When Fm-3m VH2(111) on P6/mmm LaCu2(0001) is calculated with r2SCAN+rVV10, the work of separation is 1.84 J/m², the shortest distance across is 1.74 Å and the contact potential is 0.244 eV.

We ran r2SCAN+rVV10 on the BaSO<sub>4</sub>(001)/Ni(001) interface (remark: this method failed a lab check: a work of adhesion's change between two substrates) and found that its work of separation is 0.670 J/m², its work of adhesion (at most twice the metal's surface energy) is 0.667 J/m² and its contact angle is 140 degrees.

We ran r2SCAN+rVV10 with HSE06 band edges on Imma Ca3GeO(110) on P63/mmc MoS2(0001) and found that its valence offset (film less substrate) is 1.34 eV and its conduction offset (film less substrate) is 0.507 eV.

When TmOI(001) (P4/nmm) on an InP(100) (F-43m) substrate is calculated with r2SCAN+rVV10, the work of separation is 0.232 J/m², the shortest distance across is 3.54 Å and the interface dipole is -0.445 eV.

We ran r2SCAN+rVV10 on MoS<sub>2</sub>(0001) (R3m) on a PbZrO<sub>3</sub>(100) (Pbam) substrate and found that its work of separation is 0.299 J/m², its shortest distance across is 2.90 Å and its interface dipole is 0.122 eV.

We ran r2SCAN+rVV10 with HSE06 band edges on P63/mmc BN(0001) on R-3 ZnTiO3(0001), fit 3 and found that its valence offset (film less substrate) is 0.356 eV and its conduction offset (film less substrate) is 1.11 eV.

We ran r2SCAN on the SiO<sub>2</sub>–Ta<sub>3</sub>Rh interface (remark: a learned potential made the glass) and found that its effective work function is 3.98 eV, its work function of the parted electrode is 4.02 eV and its unrelaxed work of separation is 1.87 J/m².

When η-Hf<sub>3</sub>N<sub>2</sub> [R-3m] is calculated with r2SCAN, the density is 13.53 g/cm³, the energy above competing phases is -27 meV/atom, the cohesive energy is 7.40 eV/atom and the states at Fermi level is 0.25 per eV per atom.

We ran r2SCAN with HSE06 band edges on the interface between PdSi and InAs(001) (remark: this method failed a lab check: a barrier's change between two contacts on one III–V crystal; this method failed a lab check: a barrier's change between two nitrides or other such compounds on Si or Ge) and found that its electron barrier is -0.386 eV and its hole barrier is 0.635 eV.

When the interface between TiSi and Si(110) is calculated with r2SCAN with HSE06 band edges, the electron barrier is 0.407 eV and the hole barrier is 0.712 eV.

When In5P3S3 [Cm] is calculated with derived from HSE06 and from an estimate of the branch point (r2SCAN+rVV10), the shifted height of the branch point above the conduction-band bottom is -0.86 eV.

We ran r2SCAN+rVV10 on CuAu<sub>3</sub>(100) (Pm-3m) on an YSi<sub>2</sub>(10-10) (P6/mmm) substrate, coincidence cell 2 and found that its work of separation is 3.09 J/m², its shortest distance across is 2.29 Å and its contact potential is 0.342 eV.

We ran r2SCAN+rVV10 with HSE06 band edges on a Hf<sub>2</sub>N<sub>2</sub>S(01-11) (P-3m1)/ZrO<sub>2</sub>(001) (P4<sub>2</sub>/nmc) heterostructure, coincidence cell 2 and found that its valence offset (film less substrate) is 3.22 eV and its conduction offset (film less substrate) is -0.723 eV.

We ran r2SCAN+rVV10 on I41/amd Sn(100) on P6/mmm YB2(10-11), fit 4 and found that its work of separation is 1.84 J/m², its shortest distance across is 2.33 Å and its contact potential is 0.936 eV.

We ran r2SCAN+rVV10 on ThTe(110) (Pm-3m) on an As<sub>2</sub>Se<sub>3</sub>(010) (P2<sub>1</sub>/c) substrate (remark: this method failed a lab check: work of separation) and found that its work of separation is 2.48 J/m².

When the Al<sub>x</sub>Ga<sub>1−x</sub>As (x = 0.625)/In<sub>x</sub>Al<sub>1−x</sub>P (x = 0.4375) heterojunction, pseudomorphic on GaAs(001) is calculated with HSE06 + SOC, the electron barrier from the first layer into the second is -0.257 eV, the hole barrier from the first layer into the second is 0.479 eV, the calculated first layer's gap is 1.95 eV and the calculated second layer's gap is 2.18 eV.

When the SiO<sub>2</sub>–Pt<sub>3</sub>Rh interface is calculated with r2SCAN with HSE06 band edges (remark: a learned potential made the glass; doubtful), the hole barrier is 4.07 eV.

We ran r2SCAN+rVV10 on MoP<sub>2</sub>(010) (Cmc2<sub>1</sub>) on a Zn<sub>2</sub>SnO<sub>4</sub>(011) (Imma) [spinel (111)] substrate (remark: this method failed a lab check: work of separation) and found that its work of separation is 2.52 J/m².

When the Hf-ended SrHfO<sub>3</sub>(101)/Pd(111) interface is calculated with r2SCAN+rVV10 (remark: this method failed a lab check: a work of adhesion's change between two substrates), the work of separation is 1.48 J/m², the work of adhesion (at most twice the metal's surface energy) is 1.48 J/m² and the contact angle is 103 degrees.

When Pm(0001) (P6<sub>3</sub>/mmc) on a PbSe(100) (Fm-3m) substrate is calculated with r2SCAN+rVV10, the shortest distance across is 2.93 Å and the interface dipole is -0.767 eV.

When a W(110) contact to Bi<sub>2</sub>Te<sub>3</sub> monolayer is calculated with r2SCAN+rVV10 (remark: the sheet didn't stay whole), the unrelaxed work of separation is 4.15 J/m², the spacing is 2.15 Å, the work function of the contact is 5.00 eV and the change of vacuum level on adding the sheet is 0.00234 eV.

We ran r2SCAN+rVV10 on Fm-3m TaC(100) on P-421m AgYTe2(001) (remark: this method failed a lab check: work of separation) and found that its work of separation is 0.686 J/m².

When Pnnm NiSb2(010) on R-3m Sb2Te3(0001) is calculated with r2SCAN+rVV10, the shortest distance across is 3.23 Å and the interface dipole is 0.194 eV.

We ran r2SCAN+rVV10 on InP(110) (F-43m) on a Ca<sub>2</sub>PI(10-14) (R-3m) substrate and found that its work of separation is 0.830 J/m², its shortest distance across is 2.71 Å and its interface dipole is 1.58 eV.